1. VTiGe₂ in #47, 4.5 GPa: DFT-PBEsol density of states within about 0.2 eV of the Fermi level 0.699 states/eV per atom
2. K in #229: DFT-PBEsol density of states within about 0.2 eV of the Fermi level 0.747 states/eV per atom, mean Fermi velocity 8.191 10⁵ m/s, shear modulus (Hill average) 1.29 GPa, Young's modulus (Hill average) 3.47 GPa, elastic constant C11 4.16 GPa, elastic constant C12 3.45 GPa [experiment: shear modulus = 1.3 GPa (bcc), Young's modulus = 3.4 GPa, C11 = 3.7 GPa (cubic, single crystal, 295 K), C12 = 3.1 GPa (bcc, 298 K)]
3. Sn2Si3 in Imm2: DFT-r2SCAN density of states within about 0.2 eV of the Fermi level 0.044 states/eV per atom
4. osbornite (TiN): DFT (LDA) density of states within about 0.2 eV of the Fermi level 0.394 states/eV per atom, mean Fermi velocity 7.426 10⁵ m/s
5. RuCo₂Si in #225: DFT-PBE density of states within about 0.2 eV of the Fermi level 1.220 states/eV per atom, mean Fermi velocity 2.396 10⁵ m/s, spin polarisation near the Fermi level -53.13 %, largest spin moment on one atom 1.383 μB
6. YPd3 in Pm-3m, on the lattice of YAl3: DFT (LDA) density of states within about 0.2 eV of the Fermi level 0.524 states/eV per atom, mean Fermi velocity 4.294 10⁵ m/s
7. WZr₄Si₅ in #166, 6 GPa: DFT-r2SCAN density of states within about 0.2 eV of the Fermi level 0.286 states/eV per atom
8. Ir₂NbZr in #38: DFT (LDA) density of states within about 0.2 eV of the Fermi level 0.667 states/eV per atom, mean Fermi velocity 3.790 10⁵ m/s
9. PtSi₂C₂Sn in #44: DFT-PBEsol (remark: doubtful) density of states within about 0.2 eV of the Fermi level 0.191 states/eV per atom
10. trigonal GeSb₂Te₄: DFT-PBE density of states within about 0.2 eV of the Fermi level 0.324 states/eV per atom
11. δ′-NbN: MS2 density of states within about 0.2 eV of the Fermi level 0.182 states/eV per atom
12. ScNbGe2Te2 in P4mm: DFT-PBEsol density of states within about 0.2 eV of the Fermi level 0.364 states/eV per atom
13. AlAgTe₂ in #164, +3% equibiaxial strain in (0001), other strain components zero: DFT-PBE (remark: doubtful) density of states within about 0.2 eV of the Fermi level 0.158 states/eV per atom
14. Si₂CGe in #31: PW91 density of states within about 0.2 eV of the Fermi level 0.125 states/eV per atom
15. InCu in #156: DFT (LDA) density of states within about 0.2 eV of the Fermi level 0.368 states/eV per atom, mean Fermi velocity 8.910 10⁵ m/s
16. GaCuO₂ in #160: revPBE density of states within about 0.2 eV of the Fermi level 0.342 states/eV per atom, mean Fermi velocity 1.832 10⁵ m/s
17. B2 MnNi, (001)-plane biaxial strain: -1%: DFT-PBE density of states within about 0.2 eV of the Fermi level 0.727 states/eV per atom, mean Fermi velocity 3.664 10⁵ m/s, spin polarisation near the Fermi level -57.58 %, largest spin moment on one atom 3.540 μB, mean in-plane stress, positive in tension -0.360 GPa
18. ThCr2Si2-type Rh₂BaAs₂, uniaxial strain ε = +2% along [100]: AM05 density of states within about 0.2 eV of the Fermi level 0.673 states/eV per atom, energy relative to the unstrained cell 2.862 meV/atom, uniaxial stress, positive in tension 2.314 GPa
19. PdNi₃ in #59, without spin polarization: DFT (LDA) density of states within about 0.2 eV of the Fermi level 3.165 states/eV per atom
20. YbNi2SiGe in I4mm, +6.75% shear strain between [100] and [001]: DFT-r2SCAN density of states within about 0.2 eV of the Fermi level 0.572 states/eV per atom
21. AlInO₃ in #221: DFT (LDA) density of states within about 0.2 eV of the Fermi level 0.256 states/eV per atom, shear modulus (Hill average) 94.73 GPa, Young's modulus (Hill average) 246.8 GPa, elastic constant C11 318.0 GPa, elastic constant C12 153.2 GPa, elastic constant C44 104.0 GPa
22. TiMoCN in P3m1: DFT-r2SCAN density of states within about 0.2 eV of the Fermi level 0.475 states/eV per atom, mean Fermi velocity 3.204 10⁵ m/s
23. Mo₃WN₄ in #10, +2.4% equibiaxial strain in (010), other strain components zero: r2SCAN+D3(BJ)-ATM density of states within about 0.2 eV of the Fermi level 0.488 states/eV per atom
24. SbTe₄ in #124, (001)-plane biaxial strain: +2.4%: rev-vdW-DF2 (remark: doubtful) density of states within about 0.2 eV of the Fermi level 0.558 states/eV per atom, energy relative to the unstrained cell 9.882 meV/atom
25. NiRhCo2 in R-3m: RPBE density of states within about 0.2 eV of the Fermi level 1.246 states/eV per atom, mean Fermi velocity 3.039 10⁵ m/s, spin polarisation near the Fermi level -59.61 %, largest spin moment on one atom 1.802 μB
26. WTiCP in #187, [0001] axis strained by +1%, remaining dimensions unchanged: DFT-PBE density of states within about 0.2 eV of the Fermi level 0.417 states/eV per atom, energy relative to the unstrained cell 1.402 meV/atom, uniaxial stress, positive in tension 3.693 GPa
27. TiSi in #65: DFT-PBEsol density of states within about 0.2 eV of the Fermi level 0.538 states/eV per atom
28. CuAuO2 in R-3m: revTPSS density of states within about 0.2 eV of the Fermi level 0.478 states/eV per atom, mean Fermi velocity 3.371 10⁵ m/s
29. TiSi₂NbC₄ in #156: RPBE density of states within about 0.2 eV of the Fermi level 0.318 states/eV per atom
30. Zr₂Ge₂SeO in #99, constrained to the Zr₂Ge₂SO lattice: DFT-r2SCAN (remark: doubtful) density of states within about 0.2 eV of the Fermi level 0.083 states/eV per atom
31. hexagonal close-packed Re: DFT-r2SCAN density of states within about 0.2 eV of the Fermi level 0.742 states/eV per atom
32. HfNbO4 in P-4m2, -1% uniaxial strain along [001]: DFT-PBEsol density of states within about 0.2 eV of the Fermi level 0.648 states/eV per atom, energy relative to the unstrained cell 1.306 meV/atom, uniaxial stress, positive in tension -3.472 GPa